Calculated properties

compound; symmetry; system; theory; remark; result; lab value
InGa6P4As3; Cm; neutral P vacancy (site 2 of 4), 42-atom cell; DFT-HSE06; doubtful; "theoretical widest gap in the density of states around E_F 0.339 eV; total spin moment m_s of the cell 0.500 μ_B; max. atomic spin moment m_s 0.058 μ_B"; -
wadsleyite (Mg2SiO4); Imma; -; DD-r2SCANH; -; "theoretical widest gap in the density of states around E_F 8.754 eV; theoretical HOMO-LUMO gap 8.754 eV"; Mg2SiO4 (forsterite, Pnma): optical gap = 7.5 eV (single crystal, onset of absorption, possibly excitonic, band gap may be higher, optical transmission)
AgGeAsO₅; C2/c; neutral V_Ag, 32-atom cell; DFT-HSE06; doubtful: the run may have ended in a false, metastable or unconverged electronic or spin state; "theoretical widest gap in the density of states around E_F 2.114 eV; theoretical HOMO-LUMO gap 0.000 eV; max. atomic spin moment m_s 0.203 μ_B"; -
ordered Sc₀.₂₅In₀.₅Al₀.₂₅N; R3̄m; neutral Al_In, 32-atom cell; RS-DDH; -; "theoretical widest gap in the density of states around E_F 2.692 eV; theoretical HOMO-LUMO gap 2.692 eV"; -
TiSe₂O₆; R3; vanadium-on-titanium substitution, 1 in 4; r2SCAN+D3(BJ); doubtful: the run may have ended in a false, metastable or unconverged electronic or spin state; "theoretical widest gap in the density of states around E_F 1.321 eV; theoretical HOMO-LUMO gap 0.000 eV"; -
double perovskite Ba2CdWO6; Fm-3m; -; DFT-HSE06; -; "theoretical widest gap in the density of states around E_F 4.638 eV; theoretical HOMO-LUMO gap 4.638 eV"; -
Ca₂LaFeO₆; R3̄; neutral La_Ca, 40-atom cell; DFT-HSE06; not the ground state; "theoretical widest gap in the density of states around E_F 1.700 eV; theoretical HOMO-LUMO gap 0.000 eV; total spin moment m_s of the cell 11 μ_B; max. atomic spin moment m_s 2.922 μ_B"; -
MgBeSn₂As₄; I4̄; Sr_Mg, 1 in 4; DFT-HSE06; -; "theoretical widest gap in the density of states around E_F 1.036 eV; theoretical HOMO-LUMO gap 1.036 eV"; -